Simulation summary

| Formula | Space group | Functional | Remark | E_form [eV/atom] |
|---|---|---|---|---|
| trigonal CuGeF6 | P-3 | BEEF-vdW | doubtful: it includes the strain energy of another functional's geometry | -1.93 |
| trigonal Ta2WS4Se2 | P3m1 | r²SCAN+D3(BJ) | - | -1.04 |
| orthorhombic HgCd2SeTe2 | Imm2 | DFT-HSE06 | - | -0.31 |
| Ruddlesden–Popper Sr3V2O7 | I4/mmm | DFT-PBEsol | doubtful | -2.90 |